Simulation summary

BiAsS3 (space group Pmn2_1, orthorhombic); r2SCAN+D3(BJ) (remark: doubtful); hole effective mass (harmonic mean over directions) 0.895 m₀
Na3HF2 (space group P-3m1, trigonal); LDA (remark: doubtful); hole effective mass (harmonic mean over directions) 1.656 m₀
Li4GaBr5 (space group I4/m, tetragonal); LAK; hole effective mass (harmonic mean over directions) 0.519 m₀
Rb2AuF (space group R-3m, rhombohedral); PBEsol; hole effective mass (harmonic mean over directions) 1.888 m₀; polycrystalline shear modulus in the Voigt-Reuss-Hill approximation 7.61 GPa; VRH-averaged elastic modulus E 19.99 GPa; C11 23.80 GPa; C12 11.65 GPa
Ba2AuAs (space group R-3m); HSE06 (remark: doubtful); hole effective mass (harmonic mean over directions) 1.317 m₀
KAuSe (space group Cmcm, orthorhombic); PBEsol; hole effective mass (harmonic mean over directions) 0.722 m₀; polycrystalline shear modulus in the Voigt-Reuss-Hill approximation 7.12 GPa; VRH-averaged elastic modulus E 18.37 GPa; Poisson's ratio from the Hill-averaged bulk and shear moduli 0.290; longitudinal acoustic velocity (polycrystalline average) 2.008 km s⁻¹
Ge5S2Te3 (space group Cm); TPSS; hole effective mass (harmonic mean over directions) 0.352 m₀
NaPbTlBr6 (space group P312); PBEsol; hole effective mass (harmonic mean over directions) 1.661 m₀; polycrystalline shear modulus in the Voigt-Reuss-Hill approximation 4.70 GPa; VRH-averaged elastic modulus E 12.77 GPa; C11 24.94 GPa; C12 15.74 GPa